| compound | space group | case | theory | result |
|---|---|---|---|---|
| Pt13Co3 | Amm2 | neutral antisite Pt on the Co sublattice (next to 2 Co and 10 Pt), 32-atom cell, Co-rich | DFT-PBEsol | E_form 0.26 eV |
| CuY3Mg3Ge2 | P-62m | neutral H in an interstitial position, 27-atom cell | DFT (LDA) | average DOS within approximately ±0.4 eV of the Fermi level 0.397 states/eV per atom |
| thortveitite-type scandium pyrogermanate | - | substitutional Ag impurity at the Sc site, 25% Ag | r2SCANh | calculated largest energy gap near the Fermi level 3.317 eV; calculated E_LUMO − E_HOMO 1.112 eV |
| Nb5SiAs2(101) | I4/mcm | 11.4 Å film | DFT (r2SCAN) | average nearest-neighbour interatomic distance 2.620 angstrom; separation of the film's two opposite outermost atomic planes 10.09 angstrom; minimum distance between any two atoms 2.541 angstrom |